Formula & Case & Theory & Remark & Carbon-13 contact hyperfine coupling [MHz] & Anisotropic ¹³C HFC A$_{aniso}$ (A∥ = A$_{iso}$ + 2A_aniso) [MHz] \\
\hline
4H-silicon carbide & H$_{i}$–O$_{C}$, 4H polytype, charge 0, spin 1/2, on the quasi-cubic site of C, about C1 symmetry, nucleus: C with 4 Si at 1.88 to 1.89 Å, 4.66 Å from the atom with the most spin & HSE & this charge is never the stable one; rough, as it's sensitive to the k-mesh & 16.0 & 1.39 \\